Simulation summary

interstitial H in amorphous In-Ga-Zn-O with an In:Ga:Zn atomic ratio of 1:4:1 was studied in HSE06 (relaxed in HSE06) (remark: a learned potential made the glass; not checked against measurements; in r2SCAN it would probably ionise first at some sites; a larger cell would probably lower r2SCAN's barrier at some sites), where its standard deviation over sites of the lowest single-hop barrier, charge -1, from H on metal to a hydroxyl equals 0.42 eV.

the product complex of the vapor-phase ligand redistribution AlF3 + Al(CH3)3 → Al(CH3)F2 + Al(CH3)2F (S = 0) was studied in ωB97X-D3(BJ), where its S − S(separated reactants) at 298 K and 1 bar equals -165.0 J/(mol K), its F···Al separation in the additional bonding contact between the reactants equals 1.85 angstrom, its Mayer bond order (MBO) of the additional F–Al bond linking the reactants equals 0.53 and its sum of Hirshfeld charges on the atoms of the first reactant equals -0.06 e.